Calculations on triclinic ZnCrSF$_5$ in P1 with PBEsol+DMFT yield a largest lasting moment of a d shell in the paramagnet of 2.933 μB and a largest instantaneous moment of a d shell of 3.015 μB.
With PBEsol+DMFT, we obtain for rhombohedral CoTlF$_6$ in R$\bar{3}$ a largest lasting moment of a d shell in the paramagnet of 3.807 μB and a largest instantaneous moment of a d shell of 3.830 μB.
With PBEsol+DMFT, we obtain for FeTi2O5 in P-1 a largest lasting moment of a d shell in the paramagnet of 3.821 μB and a largest instantaneous moment of a d shell of 3.860 μB.
With PBEsol+DMFT, we obtain for cobalt substituting for copper (Co$_{Cu}$) in monoclinic Al$_2$Cu$_2$S$_3$Se in C2 (1-in-8 replacement) a largest lasting moment of a d shell in the paramagnet of 1.883 μB and a largest instantaneous moment of a d shell of 1.957 μB.
With PBEsol+DMFT, we obtain for palladium substituting for tin (Pd$_{Sn}$) in alpha-stannous oxide (1-in-16 replacement) a largest lasting moment of a d shell in the paramagnet of 0.034 μB and a largest instantaneous moment of a d shell of 0.809 μB.
Calculations on the (110) face of tetragonal Al$_2$MnCr in P4mm (4.1 Å thick film) with PBEsol+DMFT yield a largest lasting moment of a d shell in the paramagnet of 3.442 μB and a largest instantaneous moment of a d shell of 3.724 μB.
With PBEsol+DMFT, we obtain for Pb substituting for Tl in Cs2TlVSe4 in I-42m (1 in 4) a largest lasting moment of a d shell in the paramagnet of 0.805 μB and a largest instantaneous moment of a d shell of 1.834 μB.
Calculations on cubic ZnCo$_4$Sc in F$\bar{4}$3m with PBEsol+DMFT yield a largest lasting moment of a d shell in the paramagnet of 0.562 μB and a largest instantaneous moment of a d shell of 1.510 μB.
Calculations on a neutral O vacancy in K2CuPbN6O12 in Fmmm (44-atom cell) with PBEsol+DMFT (remark: doubtful: the result may have an error that comes from the set-up or the analysis) yield a largest lasting moment of a d shell in the paramagnet of 0.002 μB and a largest instantaneous moment of a d shell of 0.224 μB.
With PBEsol+DMFT, we obtain for orthorhombic Co$_5$Fe in Cmmm a largest lasting moment of a d shell in the paramagnet of 2.025 μB and a largest instantaneous moment of a d shell of 2.495 μB.
Calculations on Cu2Sb-type MnAlGe in P4/nmm with PBEsol+DMFT yield a largest lasting moment of a d shell in the paramagnet of 2.127 μB and a largest instantaneous moment of a d shell of 2.695 μB.
Calculations on monoclinic CrSc$_2$C$_2$ in C2/m with PBEsol+DMFT yield a largest lasting moment of a d shell in the paramagnet of 0.297 μB, a largest instantaneous moment of a d shell of 1.861 μB and a mass enhancement of the quasiparticles of 1.160.
With PBEsol+DMFT, we obtain for InMnF3 in P-1 (remark: not the ground state) a largest lasting moment of a d shell in the paramagnet of 4.913 μB and a largest instantaneous moment of a d shell of 4.922 μB.
With PBEsol+DMFT, we obtain for the (001) face of tetragonal InCo$_8$ in I4/mmm (7.1 Å thick film) a largest lasting moment of a d shell in the paramagnet of 1.518 μB, a largest instantaneous moment of a d shell of 1.828 μB and a mass enhancement of the quasiparticles of 3.854.
With PBEsol+DMFT, we obtain for W substituting for Mn in Heusler MnCo2Si in Fm-3m (1 in 8) a largest lasting moment of a d shell in the paramagnet of 3.329 μB and a largest instantaneous moment of a d shell of 3.523 μB.
With PBEsol+DMFT, we obtain for Zn substituting for Pt in FeCoPtNi5 in P4/mmm (1 in 4) a largest lasting moment of a d shell in the paramagnet of 2.569 μB and a largest instantaneous moment of a d shell of 2.779 μB.
With PBEsol+DMFT, we obtain for trigonal MnAgSe$_2$ in P$\bar{3}$m1 a largest lasting moment of a d shell in the paramagnet of 4.044 μB and a largest instantaneous moment of a d shell of 4.152 μB.
With PBEsol+DMFT, we obtain for Au substituting for Pt (11-fold site) in MnPt5P in P4/mmm (1 in 20) a largest lasting moment of a d shell in the paramagnet of 4.151 μB and a largest instantaneous moment of a d shell of 4.227 μB.
Calculations on the (100) face of monoclinic NiMg$_4$O$_5$ in C2/m (4.3 Å thick film) with PBEsol+DMFT yield a largest lasting moment of a d shell in the paramagnet of 1.757 μB and a largest instantaneous moment of a d shell of 1.824 μB.
Calculations on the (110) surface of Hf2MnIr in P4/mmm (6.7 Å film) with PBEsol+DMFT yield a largest lasting moment of a d shell in the paramagnet of 2.748 μB and a largest instantaneous moment of a d shell of 3.094 μB.
Calculations on L12 niobium trialuminide with PBEsol+DMFT yield a largest lasting moment of a d shell in the paramagnet of 0.105 μB, a largest instantaneous moment of a d shell of 1.705 μB and a mass enhancement of the quasiparticles of 1.067.
Calculations on a (0001)-cut slab of Nb$_2$Ta$_2$Hf (film thickness ~10 Å, plane indexed on the ordered lattice) with PBEsol+DMFT yield a largest lasting moment of a d shell in the paramagnet of 0.235 μB, a largest instantaneous moment of a d shell of 1.779 μB and a mass enhancement of the quasiparticles of 1.070.
Calculations on a neutral titanium vacancy defect (Vac$_{Ti}$) in tetragonal TiZr$_2$C$_3$ in I4/mmm (supercell of 30 atoms) with PBEsol+DMFT yield a largest lasting moment of a d shell in the paramagnet of 0.000 μB and a largest instantaneous moment of a d shell of 1.468 μB.
With PBEsol+DMFT, we obtain for indium substituting for niobium (In$_{Nb}$) in cubic niobium(II) oxide in Pm$\bar{3}$m (1-in-12 replacement) a largest lasting moment of a d shell in the paramagnet of 0.104 μB and a largest instantaneous moment of a d shell of 1.587 μB.